First-principles data

r²SCAN+rVV10 run on orthorhombic Sm2Te5 [Cmcm] finished: plasma energy ħω_p = 5.53 eV, v_F,rms = 14.7 ×10⁵ m/s, ρ·λ = 23.9 ×10⁻¹⁶ Ω m², ħω_p,min = 0.16 eV, maximum plasma frequency = 6.84 eV, ρλ product along the best axis = 15.7 ×10⁻¹⁶ Ω m²
r²SCAN run on TiCu6Be6 [Immm] finished: plasma energy ħω_p = 3.92 eV, v_F,rms = 3.52 ×10⁵ m/s, ρ·λ = 12.9 ×10⁻¹⁶ Ω m², ħω_p,min = 3.78 eV, maximum plasma frequency = 4.07 eV, ρλ product along the best axis = 12.7 ×10⁻¹⁶ Ω m²
r²SCAN run on tetragonal LaPt2Zn9 [I41/amd] finished: plasma energy ħω_p = 3.02 eV, v_F,rms = 3.55 ×10⁵ m/s, ρ·λ = 21.7 ×10⁻¹⁶ Ω m², ħω_p,min = 2.95 eV, maximum plasma frequency = 3.06 eV, ρλ product along the best axis = 20.8 ×10⁻¹⁶ Ω m²
r²SCAN run on La2Rh3PtAs4 [P-4m2] finished: plasma energy ħω_p = 3.18 eV, v_F,rms = 3.66 ×10⁵ m/s, ρ·λ = 19.9 ×10⁻¹⁶ Ω m², ħω_p,min = 2.06 eV, maximum plasma frequency = 3.61 eV, ρλ product along the best axis = 15.6 ×10⁻¹⁶ Ω m²
r²SCAN run on monoclinic Pd6Pt3Al [P21/m] finished: plasma energy ħω_p = 3.49 eV, v_F,rms = 2.53 ×10⁵ m/s, ρ·λ = 12.0 ×10⁻¹⁶ Ω m², ħω_p,min = 3.37 eV, maximum plasma frequency = 3.63 eV, ρλ product along the best axis = 10.9 ×10⁻¹⁶ Ω m²
r²SCAN run on LiAuSn [P63/mmc] finished: plasma energy ħω_p = 6.28 eV, v_F,rms = 10.7 ×10⁵ m/s, ρ·λ = 14.0 ×10⁻¹⁶ Ω m², ħω_p,min = 5.57 eV, maximum plasma frequency = 7.50 eV, ρλ product along the best axis = 11.0 ×10⁻¹⁶ Ω m²
r²SCAN+U run on CoIrAsO6 [P-31c] finished: plasma energy ħω_p = 1.16 eV, v_F,rms = 2.10 ×10⁵ m/s, ρ·λ = 82.6 ×10⁻¹⁶ Ω m², ħω_p,min = 0.47 eV, maximum plasma frequency = 1.39 eV, ρλ product along the best axis = 59.5 ×10⁻¹⁶ Ω m²
r²SCAN+rVV10 run on trigonal PtTeSe [P3m1] finished: plasma energy ħω_p = 3.16 eV, v_F,rms = 5.31 ×10⁵ m/s, ρ·λ = 27.8 ×10⁻¹⁶ Ω m², ħω_p,min = 3.12 eV, maximum plasma frequency = 3.19 eV, ρλ product along the best axis = 27.0 ×10⁻¹⁶ Ω m²
r²SCAN run on tetragonal La2RuZnC [P4/mmm] finished: plasma energy ħω_p = 3.86 eV, v_F,rms = 5.47 ×10⁵ m/s, ρ·λ = 19.1 ×10⁻¹⁶ Ω m², ħω_p,min = 3.77 eV, maximum plasma frequency = 4.04 eV, ρλ product along the best axis = 18.8 ×10⁻¹⁶ Ω m²
r²SCAN run on Tl2F5 [C2/c] finished: plasma energy ħω_p = 2.99 eV, v_F,rms = 5.36 ×10⁵ m/s, ρ·λ = 30.6 ×10⁻¹⁶ Ω m², ħω_p,min = 2.82 eV, maximum plasma frequency = 3.26 eV, ρλ product along the best axis = 27.6 ×10⁻¹⁶ Ω m²
r²SCAN+rVV10 run on monoclinic tantalum iridium tetratelluride (TaIrTe4) [Cm] finished: plasma energy ħω_p = 0.80 eV, v_F,rms = 3.07 ×10⁵ m/s, ρ·λ = 246 ×10⁻¹⁶ Ω m², ħω_p,min = 0.57 eV, maximum plasma frequency = 1.06 eV, ρλ product along the best axis = 160 ×10⁻¹⁶ Ω m²
r²SCAN run on orthorhombic Ca2Zn3Ga5 [Ibam] finished: plasma energy ħω_p = 4.91 eV, v_F,rms = 7.76 ×10⁵ m/s, ρ·λ = 17.0 ×10⁻¹⁶ Ω m², ħω_p,min = 4.51 eV, maximum plasma frequency = 5.29 eV, ρλ product along the best axis = 15.9 ×10⁻¹⁶ Ω m²
r²SCAN run on monoclinic Ir2PtGe4 [C2/m] finished: plasma energy ħω_p = 3.89 eV, v_F,rms = 6.29 ×10⁵ m/s, ρ·λ = 22.1 ×10⁻¹⁶ Ω m², ħω_p,min = 2.55 eV, maximum plasma frequency = 5.43 eV, ρλ product along the best axis = 11.8 ×10⁻¹⁶ Ω m²
r²SCAN+rVV10 run on tetragonal LaInSb2 [P4/mmm] finished: plasma energy ħω_p = 6.91 eV, v_F,rms = 9.74 ×10⁵ m/s, ρ·λ = 10.6 ×10⁻¹⁶ Ω m², ħω_p,min = 5.37 eV, maximum plasma frequency = 7.56 eV, ρλ product along the best axis = 8.98 ×10⁻¹⁶ Ω m²
r²SCAN run on rhombohedral Sc8As3PS4 [R-3m] finished: plasma energy ħω_p = 4.56 eV, v_F,rms = 6.38 ×10⁵ m/s, ρ·λ = 15.8 ×10⁻¹⁶ Ω m², ħω_p,min = 4.51 eV, maximum plasma frequency = 4.65 eV, ρλ product along the best axis = 15.4 ×10⁻¹⁶ Ω m²
r²SCAN run on Nb3V8Mo [P3m1] finished: plasma energy ħω_p = 2.93 eV, v_F,rms = 2.81 ×10⁵ m/s, ρ·λ = 17.2 ×10⁻¹⁶ Ω m², ħω_p,min = 2.13 eV, maximum plasma frequency = 3.26 eV, ρλ product along the best axis = 14.3 ×10⁻¹⁶ Ω m²
r²SCAN run on CaPdSn2 [P21/m] finished: plasma energy ħω_p = 4.66 eV, v_F,rms = 7.19 ×10⁵ m/s, ρ·λ = 17.0 ×10⁻¹⁶ Ω m², ħω_p,min = 3.28 eV, maximum plasma frequency = 5.35 eV, ρλ product along the best axis = 13.3 ×10⁻¹⁶ Ω m²
r²SCAN run on Ti6Sn2Si [P-62m] finished: plasma energy ħω_p = 2.35 eV, v_F,rms = 2.72 ×10⁵ m/s, ρ·λ = 25.2 ×10⁻¹⁶ Ω m², ħω_p,min = 1.40 eV, maximum plasma frequency = 3.55 eV, ρλ product along the best axis = 10.9 ×10⁻¹⁶ Ω m²
r²SCAN run on hexagonal MgPd3Au2 [P-62m] finished: plasma energy ħω_p = 5.50 eV, v_F,rms = 7.17 ×10⁵ m/s, ρ·λ = 12.1 ×10⁻¹⁶ Ω m², ħω_p,min = 5.20 eV, maximum plasma frequency = 5.65 eV, ρλ product along the best axis = 10.9 ×10⁻¹⁶ Ω m²
r²SCAN run on monoclinic Co3Ni2Rh2 [C2/m] finished: plasma energy ħω_p = 5.10 eV, v_F,rms = 3.78 ×10⁵ m/s, ρ·λ = 9.43 ×10⁻¹⁶ Ω m², ħω_p,min = 4.62 eV, maximum plasma frequency = 5.59 eV, ρλ product along the best axis = 8.40 ×10⁻¹⁶ Ω m²
r²SCAN run on MgPd5Cu4 [P4/mmm] finished: plasma energy ħω_p = 5.49 eV, v_F,rms = 7.98 ×10⁵ m/s, ρ·λ = 13.3 ×10⁻¹⁶ Ω m², ħω_p,min = 4.96 eV, maximum plasma frequency = 5.74 eV, ρλ product along the best axis = 12.2 ×10⁻¹⁶ Ω m²
r²SCAN run on monoclinic Sr3Pt4Zn7 [C2/m] finished: plasma energy ħω_p = 3.71 eV, v_F,rms = 4.95 ×10⁵ m/s, ρ·λ = 19.5 ×10⁻¹⁶ Ω m², ħω_p,min = 3.17 eV, maximum plasma frequency = 4.50 eV, ρλ product along the best axis = 14.0 ×10⁻¹⁶ Ω m²
r²SCAN run on monoclinic BaCu2Se3 [P21/m] finished: plasma energy ħω_p = 3.67 eV, v_F,rms = 7.09 ×10⁵ m/s, ρ·λ = 26.5 ×10⁻¹⁶ Ω m², ħω_p,min = 0.52 eV, maximum plasma frequency = 5.45 eV, ρλ product along the best axis = 12.1 ×10⁻¹⁶ Ω m²
r²SCAN run on orthorhombic TiNb2V2B6 [Cmmm] finished: plasma energy ħω_p = 3.53 eV, v_F,rms = 4.57 ×10⁵ m/s, ρ·λ = 19.2 ×10⁻¹⁶ Ω m², ħω_p,min = 3.29 eV, maximum plasma frequency = 3.68 eV, ρλ product along the best axis = 17.0 ×10⁻¹⁶ Ω m²
r²SCAN run on hexagonal CoAlAm3S7 [P63] finished: plasma energy ħω_p = 0.49 eV, v_F,rms = 0.55 ×10⁵ m/s, ρ·λ = 126 ×10⁻¹⁶ Ω m², ħω_p,min = 0.47 eV, maximum plasma frequency = 0.51 eV, ρλ product along the best axis = 105 ×10⁻¹⁶ Ω m²
r²SCAN run on orthorhombic Ta6Nb5Rh [Immm] finished: plasma energy ħω_p = 5.97 eV, v_F,rms = 5.10 ×10⁵ m/s, ρ·λ = 7.49 ×10⁻¹⁶ Ω m², ħω_p,min = 5.35 eV, maximum plasma frequency = 6.88 eV, ρλ product along the best axis = 5.91 ×10⁻¹⁶ Ω m²
r²SCAN+U+rVV10 run on monoclinic GaVI4 [P2/m] finished: plasma energy ħω_p = 0.82 eV, v_F,rms = 1.82 ×10⁵ m/s, ρ·λ = 141 ×10⁻¹⁶ Ω m², ħω_p,min = 0.14 eV, maximum plasma frequency = 1.08 eV, ρλ product along the best axis = 83.4 ×10⁻¹⁶ Ω m²
r²SCAN run on tetragonal YTiRh2 [P4/mmm] finished: plasma energy ħω_p = 4.16 eV, v_F,rms = 4.02 ×10⁵ m/s, ρ·λ = 12.7 ×10⁻¹⁶ Ω m², ħω_p,min = 3.91 eV, maximum plasma frequency = 4.62 eV, ρλ product along the best axis = 10.1 ×10⁻¹⁶ Ω m²
r²SCAN run on monoclinic Zr4CoBi [P21/m] finished: plasma energy ħω_p = 1.78 eV, v_F,rms = 1.77 ×10⁵ m/s, ρ·λ = 31.0 ×10⁻¹⁶ Ω m², ħω_p,min = 1.41 eV, maximum plasma frequency = 2.17 eV, ρλ product along the best axis = 23.8 ×10⁻¹⁶ Ω m²
r²SCAN run on orthorhombic CsNiNp2S4 [Cmcm] finished: plasma energy ħω_p = 1.16 eV, v_F,rms = 1.88 ×10⁵ m/s, ρ·λ = 72.4 ×10⁻¹⁶ Ω m², ħω_p,min = 0.30 eV, maximum plasma frequency = 1.52 eV, ρλ product along the best axis = 44.0 ×10⁻¹⁶ Ω m²
r²SCAN+rVV10 run on monoclinic CsScInTe3 [P21/m] finished: plasma energy ħω_p = 1.69 eV, v_F,rms = 3.69 ×10⁵ m/s, ρ·λ = 65.8 ×10⁻¹⁶ Ω m², ħω_p,min = 0.27 eV, maximum plasma frequency = 2.46 eV, ρλ product along the best axis = 32.3 ×10⁻¹⁶ Ω m²
r²SCAN run on orthorhombic LaInAl3 [Imma] finished: plasma energy ħω_p = 4.20 eV, v_F,rms = 6.49 ×10⁵ m/s, ρ·λ = 19.7 ×10⁻¹⁶ Ω m², ħω_p,min = 3.42 eV, maximum plasma frequency = 5.30 eV, ρλ product along the best axis = 13.9 ×10⁻¹⁶ Ω m²